Computed values

Hf$_3$TiN$_2$ (space group Amm2, No. 38); DFT-r2SCAN (remark: −2.91 eV on another face); adsorption energy of F by r2SCAN -3.524 eV
Pb$_6$O(BO$_3$)$_3$Br (space group Pbcm, No. 57), (120)-oriented surface; r²SCAN+rVV10; surface energy 0.48 J/m²